Calculated properties

We ran PBE on NbZrSnO₆ [No. 156] (fixed NbZrTiO₆ cell) and found that its near-Fermi-level density of states (DOS, window half-width ≈ 0.2 eV) is 0.522 states/eV per atom.